When the gas-phase ion-pair dissociation e⁻ + CF₃Br → CF₃⁺ + Br⁻ + e⁻ is calculated with PBE0-D3(BJ)//ωB97X-D3(BJ) (remark: not checked against measurements), the thermodynamic threshold energy at 0 K is 8.73 eV.
When the gas-phase ion-pair formation e⁻ + CF4 → CF3⁺ + F⁻ + e⁻ is calculated with CCSD(T)//ωB97X-D3(BJ) (remark: not checked against measurements), the thermodynamic threshold energy at 0 K is 11.25 eV.
We ran r2SCAN-D4//ωB97X-D3(BJ) on the gas-phase electron-impact dissociative ionization GeFBr₂ + e⁻ → Br⁺ + GeFBr + 2e⁻ (remark: not checked against measurements) and found that its thermodynamic threshold energy at 0 K is 13.38 eV.
When the gas-phase dissociative ionization e⁻ + SiH(NHtBu) → SiH⁺ + NHtBu + 2 e⁻ is calculated with CCSD(T)//ωB97X-D3(BJ) (remark: not checked against measurements), the thermodynamic threshold energy at 0 K is 12.26 eV.
When dissociative electron ionisation of an isolated InF(NH₂) molecule into In(NH₂)⁺, atomic fluorine and 2 outgoing electrons is calculated with ωB97M-V//ωB97X-D3(BJ) (remark: not checked against measurements), the thermodynamic threshold energy at 0 K is 11.03 eV.
We ran PBE0-D3(BJ)//ωB97X-D3(BJ) on the Mo(C₄H₆)(CO)⁻ + CO channel of dissociative attachment to Mo(C₄H₆)(CO)₂ in the gas phase (ligand: butadiene) (remark: not checked against measurements; a ground state's spin is unsure) and found that its thermodynamic threshold energy at 0 K is 1.23 eV.
We ran PBE0-D3(BJ)//ωB97X-D3(BJ) on the gas-phase dissociative ionization e⁻ + TiCl3(NMe2) → TiCl2(NMe2)⁺ + Cl + 2 e⁻ (remark: not checked against measurements) and found that its thermodynamic threshold energy at 0 K is 11.68 eV.
When the Rh(PF₃)₂⁻ + PF₃ channel of dissociative attachment to Rh(PF₃)₃ in the gas phase is calculated with PBE0-D3(BJ)//ωB97X-D3(BJ) (remark: not checked against measurements), the thermodynamic threshold energy at 0 K is -1.02 eV.
We ran B2GP-PLYP-D3(BJ)//ωB97X-D3(BJ) on the gas-phase dissociative ionization e⁻ + SeCl(OEt) → Se(OEt)⁺ + Cl + 2 e⁻ (remark: not checked against measurements) and found that its thermodynamic threshold energy at 0 K is 11.05 eV.
We ran B2GP-PLYP-D3(BJ)//ωB97X-D3(BJ) on electron ionization of gaseous Ti(SiCl₃)Cl₃ with neutral loss of TiCl₃ to leave SiCl₃⁺ and 2 free electrons (remark: not checked against measurements) and found that its thermodynamic threshold energy at 0 K is 9.83 eV.
When the gas-phase reaction e + Cu(NH₃) → NH₃⁺ + Cu + 2e is calculated with PBE0-D3(BJ)//ωB97X-D3(BJ) (remark: not checked against measurements), the thermodynamic threshold energy at 0 K is 10.53 eV.
We ran ωB97M-V//ωB97X-D3(BJ) on the gas-phase ion-pair formation e⁻ + RhCp(NH3) → RhCp⁻ + NH3⁺ + e⁻ (remark: not checked against measurements) and found that its thermodynamic threshold energy at 0 K is 10.60 eV.